Calculated properties

## AlCr2LaO6 (space group No. 146)
HSEsol results
remark: not the ground state; without LO-TO splitting
maximum zone-center phonon frequency (no LO-TO splitting): 755 cm⁻¹

## Ti4PbSiC2 (space group P-6m2)
DFT-PBEsol results
remark: without LO-TO splitting
maximum zone-center phonon frequency (no LO-TO splitting): 630 cm⁻¹

## Sn2AuPd9 (space group No. 164)
MACE-MPA-0 (machine-learned potential) results
remark: without LO-TO splitting
maximum zone-center phonon frequency (no LO-TO splitting): 178 cm⁻¹

## VHf4S8Te2 (space group No. 156)
r2SCAN+rVV10 results
remark: without LO-TO splitting
maximum zone-center phonon frequency (no LO-TO splitting): 333 cm⁻¹

## Ni5Mn (space group No. 65)
MEAM (force field) results
remark: without LO-TO splitting
maximum zone-center phonon frequency (no LO-TO splitting): 317 cm⁻¹

## Ru6NbSi5 (space group No. 65)
DFT-PBEsol results
remark: without LO-TO splitting
maximum zone-center phonon frequency (no LO-TO splitting): 428 cm⁻¹

## Ru3CrV4 (space group No. 123)
PET-OMat-S (machine-learned potential) results
remark: without LO-TO splitting
maximum zone-center phonon frequency (no LO-TO splitting): 317 cm⁻¹

## C9H6FeO8 (space group P-1)
rVV10 results
remark: without LO-TO splitting
maximum zone-center phonon frequency (no LO-TO splitting): 3106 cm⁻¹